DFT results

r²SCAN run on Ti3NbZn2 (space group P4/mmm) finished: states at the Fermi level = 0.63 per eV per atom
r²SCAN run on Ti2ZnIn (space group P4/mmm) finished: states at the Fermi level = 0.26 per eV per atom
r²SCAN run on Nb8PdSi2Sb4 (space group I-42m) finished: states at the Fermi level = 0.52 per eV per atom
r²SCAN run on Sc6NbAl5 (space group Immm) finished: states at the Fermi level = 0.58 per eV per atom
r²SCAN+rVV10 run on ordered SrAuSb0.5P0.5 (space group P-6m2) finished: states at the Fermi level = 0.066 per eV per atom
r²SCAN run on Nb2VSb (space group P42/mmc) finished: states at the Fermi level = 0.45 per eV per atom
r²SCAN+rVV10 run on ZnGa3Sb4 (space group I-42m) finished: states at the Fermi level = 0.29 per eV per atom
r²SCAN run on PuOs2 (space group P63/mmc) finished: states at the Fermi level = 1.23 per eV per atom
r²SCAN run on VCrMn (space group I4mm) finished: states at the Fermi level = 0.25 per eV per atom
r²SCAN run on HfZrZn (space group I4mm) finished: states at the Fermi level = 0.72 per eV per atom
r²SCAN run on Ti2NbNi (space group P4/mmm) finished: states at the Fermi level = 1.11 per eV per atom
r²SCAN run on Zr3Al5 (space group Cmcm) finished: states at the Fermi level = 0.33 per eV per atom
r²SCAN run on CuZrTiSe4 (space group Imma) finished: states at the Fermi level = 0.40 per eV per atom
r²SCAN+rVV10 run on InSn4Te5 (space group Immm) finished: states at the Fermi level = 0.25 per eV per atom
r²SCAN run on NiCu3Ga2 (space group C2/m) finished: states at the Fermi level = 0.32 per eV per atom
r²SCAN run on Pd7GaAs2Te2 (space group I4/mmm) finished: states at the Fermi level = 0.29 per eV per atom
r²SCAN run on SrMgAgZn2 (space group Imm2) finished: states at the Fermi level = 0.54 per eV per atom
r²SCAN run on InCr2Se4 (space group Fd-3m) finished: states at the Fermi level = 0.31 per eV per atom
r²SCAN run on La3AlGe (space group C2/m) finished: states at the Fermi level = 0.50 per eV per atom
r²SCAN run on Co4AlS8 (space group F-43m) finished: states at the Fermi level = 0.71 per eV per atom
r²SCAN run on Zr3Ni2PdAl3 (space group P-62m) finished: states at the Fermi level = 0.41 per eV per atom
r²SCAN run on PdCuSb2 (space group P-3m1) finished: states at the Fermi level = 0.40 per eV per atom
r²SCAN run on Ba3YB24 (space group P4/mmm) finished: states at the Fermi level = 0.048 per eV per atom
r²SCAN run on TaVPt6 (space group P4/mmm) finished: states at the Fermi level = 0.32 per eV per atom